Calculated properties

Calculations on the reaction HfCp(NMe2)3 → C11H22HfN3* + H* (by C-H scission; HfCp(NMe2)3 = (cyclopentadienyl)tris(dimethylamido)hafnium) at a full inhibitor layer of benzaldehyde (bound by benzaldehyde → C7H5O* + ½ H2; 2.5 per nm²) on clean Ru(0001) surface (simulation cell cross-section 1.57 nm²) with r2SCAN+rVV10 yield a partial charge of the reacting Ru atom at the transition state from Bader analysis of 0.15 e, a partial charge of the reacting C atom at the transition state from Bader analysis of 0.58 e and a partial charge of the reacting H atom at the transition state from Bader analysis of -0.13 e.